GeZrO4 (Cmmm), (100) surface, 13.2 Å film
functional: HSE06@PBE
valence band maximum below the vacuum level: 9.0 eV

In3Al2P3As2 (R3m), (11-20) surface, 8.2 Å film
functional: DFT (PBEsol)
valence band maximum below the vacuum level: 5.3 eV